Cd<sub>3</sub>Cs<sub>2</sub>MgNa<sub>2</sub>Sb<sub>4</sub> in Cm by DFT (PBEsol) → alloy formation enthalpy from the P-3m1 parent compounds CsNaCd<sub>2</sub>Sb<sub>2</sub> and CsNaMg<sub>2</sub>Sb<sub>2</sub> 0.399 meV/atom